{"formula": "monoclinic Mg4CoNi3Si4", "sg": "Pm", "xc": "DFT (r2SCAN)", "average volume per atom [Å³/atom]": 14.0}